r2SCANh predicts that SnTe<sub>8</sub>Se<sub>7</sub>O<sub>32</sub> in P1, No. 1 has a total magnetic moment per atom of 0.00 μ_B/atom.